crystal	space group	case	functional	remark	result	measured
LaInGe	P63/mmc	-	DFT (PBEsol)	-	frequency of the lowest Γ-point optical mode (negative values denote imaginary frequencies) -53.42 cm-1	-
B2 YMg	Pm$\bar{3}$m, #221	+2.4% uniaxial strain along [110]	CHGNet 0.3.0 (machine-learned potential)	-	ΔE vs. the undeformed cell 1.267 meV per atom; σ$_{uniaxial}$ (tensile > 0) 0.632 GPa	-
zinc monoxide	-	+2% biaxial strain in the (0001) plane, other dimensions held	GW (G₀W₀@PBE)	-	computed E$_{gap}$ 1.76 eV	unstrained ZnO (P63mc): band gap 3.2 eV (bulk)
Ti2AgAl	I4/mmm	-	PET-OMat-S (machine-learned potential)	-	C44 82.64 GPa; Poisson's ratio from the Hill-averaged bulk and shear moduli 0.345; polycrystalline longitudinal elastic wave velocity v$_{l}$ 5.226 km s⁻¹; polycrystalline transverse sound velocity 2.542 km s⁻¹; Debye temperature from elastic constants 332.4 K	-
SrPd2Si2	I4/mmm	-	PET-OMAD-S (machine-learned potential)	-	atomic volume 18.1 Å3/atom	-
L12 TiPt3	Pm-3m	-	DFT (PBEsol)	-	mean Fermi speed 2.787 10⁵ m/s; direction-averaged Drude plasma frequency 2.575 eV; direction-averaged resistivity scaling figure of merit (ρ$_{0λ}$) 33.41 10⁻¹⁶ Ω m²	-
γ-titanium monoaluminide	-	-	EAM (force field)	doubtful: the cell and its end members may not have kept one structure	enthalpy of mixing ΔH$_{mix}$ with respect to pure Fm$\bar{3}$m aluminum and Fm$\bar{3}$m titanium -409.3 meV per atom	-
Al$_{3}$CuIr	P3m1, #156	-	DFT (r2SCAN)	-	formation energy from the elements -0.66 eV per atom	-